Calculated properties

We ran rSCAN on Be2 C1 (Fm-3m) (uniaxially strained by +1.6% along [111]) and found that its energy relative to the unstrained cell is 2.403 meV/atom and its uniaxial stress, positive in tension is 7.087 GPa.

When hexagonal close-packed Li (uniaxially strained by +3% along [0001]) is calculated with MEAM (force field), the energy relative to the unstrained cell is 1.410 meV/atom and the uniaxial stress, positive in tension is 0.713 GPa.

When zinc-blende SiGe (F-43m) (-2.4% biaxial strain in the (001) plane) is calculated with r²SCAN, the energy relative to the unstrained cell is 13.51 meV/atom and the mean in-plane stress, positive in tension is -4.320 GPa.

We ran PBEsol+D3(BJ) on K1 La1 S2 (R-3m) (under biaxial strain of +1.5% in the (0001) plane) and found that its energy relative to the unstrained cell is 3.148 meV/atom and its mean in-plane stress, positive in tension is 1.352 GPa.

We ran PBEsol on F1 Li1 (+1% biaxial strain in (111), no Poisson relaxation) and found that its energy relative to the unstrained cell is 0.362 meV/atom and its mean in-plane stress, positive in tension is 1.815 GPa.

We ran PET-OMat-S (machine-learned potential) on C1 Si1 (P3m1) (under biaxial strain of +1.5% in the (0001) plane) and found that its energy relative to the unstrained cell is 7.228 meV/atom and its mean in-plane stress, positive in tension is 6.984 GPa.

When zinc-blende AlAs (F-43m) (-2.25% biaxial strain in the (001) plane) is calculated with GFN1-xTB (tight binding), the energy relative to the unstrained cell is 5.737 meV/atom and the mean in-plane stress, positive in tension is -1.957 GPa.

When hcp Re (P6₃/mmc) (under biaxial strain of +3% in the (10-10) plane) is calculated with EAM (force field), the energy relative to the unstrained cell is 51.30 meV/atom and the mean in-plane stress, positive in tension is 18.14 GPa.